clean (110)-oriented RuAl surface, C atom (bonded to 2 C and O, and to Ru of the surface; one of 2 alike) of intact adsorbed acetylacetone (enol), coverage 1.00 per nm² by r²SCAN ΔSCF on r²SCAN+rVV10 geometries (remark: not checked against measurements) => core-level C 1s binding-energy shift (relative to C bonded to O and 2 C in gaseous Hacac, 1.31, 1.38 and 1.49 Å from its heavy neighbours, after adding the adsorbate-free surface's work function) -2.25 eV, initial-state part of the C 1s shift (relative to C bonded to O and 2 C in gaseous Hacac, 1.31, 1.38 and 1.49 Å from its heavy neighbours, after adding the adsorbate-free surface's work function) 0.71 eV, final-state (screening) part of the C 1s shift (relative to C bonded to O and 2 C in gaseous Hacac, 1.31, 1.38 and 1.49 Å from its heavy neighbours, after adding the adsorbate-free surface's work function) -2.96 eV
alpha-quartz SiO2 (P3221), C on Si's site next to Ge on Si's site, charge 0, atom: C with 4 O at 1.39 to 1.41 Å, part of the defect by HSE06 ΔSCF on r²SCAN geometries (remark: such values missed their lab check) => C 1s BE shift referenced to the carbon-on-silicon defect with charge 0 -0.18 eV
hydroxylated monoclinic HfO2(-111) surface (2.3 terminal OH/nm², 2.3 bridging OH/nm²), C atom (in C13H17Hf; bonded to 3 C and Hf; one of 2 alike) of the adsorbed product of the step O-H* + Hf(MeCp)2Me(OMe) → O-Hf(MeCp)2Me* + MeOH, coverage 0.76 per nm² by PBEsol ΔSCF on r²SCAN+rVV10 geometries (remark: not checked against measurements; the product may have lower forms) => core-level C 1s binding-energy shift (relative to C bonded to 3 C and Hf in gaseous Hf(MeCp)2Me(OMe)) -0.42 eV
Ru(0001) surface with a monolayer of hydrogen adsorbed at fcc hollow sites, C atom (in CHOS; bonded to H, O and S) of reacted COS (turned into CHOS (with H from the slab, on Ru)), coverage 0.99 per nm² by r²SCAN ΔSCF on r²SCAN+rVV10 geometries (remark: not checked against measurements; other products may be lower) => XPS chemical shift of C 1s vs. C bonded to O and S in the free COS molecule, corrected by adding the adsorbate-free surface's work function -4.27 eV, initial-state part of the C 1s shift (relative to C bonded to O and S in gaseous COS, after adding the adsorbate-free surface's work function) -0.20 eV, final-state (screening) part of the C 1s shift (relative to C bonded to O and S in gaseous COS, after adding the adsorbate-free surface's work function) -4.07 eV
bare Mo(110), C atom (bonded to H, 2 C and Co, and to Mo of the surface) of intact adsorbed CoCp2, coverage 0.89 per nm² by PBEsol ΔSCF on r²SCAN+rVV10 geometries (remark: not checked against measurements; partly dissociated, with a bond stretched by over 18%) => C 1s binding energy shift relative to C bonded to 4 H in gas-phase CH4, with the work function of the adsorbate-free surface added -1.48 eV
Ir(111)-(2×2)-O (θ = 1/4, fcc sites), C atom (in C5MoO5; bonded to O and Mo; C-O 1.13 Å, C-Mo 2.08 Å) of reacted Mo(CO)6 (split into C5MoO5 (on Ir and O) and CO (on Ir)), coverage 0.98 per nm² by r²SCAN ΔSCF on r²SCAN+rVV10 geometries (remark: not checked against measurements; other products may be lower) => chemical shift ΔE_b of the C 1s photoelectron line after adding the work function of the surface without adsorbates, taking C attached to O and Mo in gas-phase Mo hexacarbonyl as zero -1.79 eV, initial-state part of the C 1s shift (relative to C bonded to O and Mo in gaseous hexacarbonylmolybdenum, after adding the adsorbate-free surface's work function) 1.00 eV, final-state (screening) part of the C 1s shift (relative to C bonded to O and Mo in gaseous hexacarbonylmolybdenum, after adding the adsorbate-free surface's work function) -2.79 eV
bare α-Al2O3 (0001) substrate, C atom (bonded to 3 H and C; 2.5 Å above the adsorbate-free surface's top heavy atom; one of 2 alike) of intact adsorbed AlEt3, coverage 0.73 per nm² by r²SCAN ΔSCF on r²SCAN+rVV10 geometries (remark: not checked against measurements; at best metastable, as a reacted form is lower) => C 1s CLS (zero at C attached to 3 H and C in gas-phase AlEt3) -0.19 eV, initial-state part of the C 1s shift (relative to C bonded to 3 H and C in gaseous AlEt3) 0.97 eV, final-state (screening) part of the C 1s shift (relative to C bonded to 3 H and C in gaseous AlEt3) -1.16 eV
silicon (100) surface (2×1) whose dimers each carry one hydrogen atom and one OH group, with all the groups on the same side of the row, C atom (in CH4O2S, which has no bond to the surface; bonded to 3 H and S) of reacted MeSO3H (split into CH4O2S (with no bond to the surface) and O (on Si)), coverage 0.85 per nm² by PBEsol ΔSCF on r²SCAN+rVV10 geometries (remark: not checked against measurements; other products may be lower) => ΔBE(C 1s) vs. C bonded to 3 H and S in CH3SO3H(g) -2.51 eV